Calculations on trigonal Y₄B₃ (P3̄m1, trigonal) with DFT-r2SCAN (remark: the magnetic order is undecided) yield a largest atom-resolved magnetic moment of 0.19 Bohr magnetons, a magnetisation μ0M of 0.00 T, an abs(P(EF)) of 0.00 % and a FM stabilisation energy against the most favourable competing order of -1 meV per magnetic atom.
With HSE06, with r²SCAN's spin-orbit correction, we obtain for TaOI2Br (C2/m) a calculated band-gap energy (Eg) in the PV cell of 1.89 eV.
With DFT-r2SCAN, we obtain for monoclinic Co₃NiIr₅Pt (Pm, monoclinic) a density ρ of 17.49 g/cc, a decomposition energy ΔEd (compound minus competing phases) of 68 meV per atom, an E_coh per atom of 6.00 eV per atom and a Fermi-level density of states of 0.81 per eV per atom.
With DD-RSH-CAM with spin-orbit coupling, we obtain for cubic ordered Hg₀.₂₅Cd₀.₇₅Te (P4̄3m, cubic) a calculated VBM–CBM gap of 1.15 eV. As measured, Hg0.25Cd0.75Te (alloy, F-43m) has an optical gap of 1.03 eV (film, electrodeposited, annealed at 300 C, optical absorption).